Computed values

Calculations on Nb diffusion via vacancies in IrAl (#221) (on Al's site, paired with a vacancy of Al) with DFT-r2SCAN yield a Bader charge of Nb (at the transition state) of 1.57 e, a magnetic moment of Nb (at the transition state) of 0 μB, a relaxation volume (at the transition state) of 7.9 Å³ and a shortest Nb-Ir distance (at the transition state) of 2.30 Å.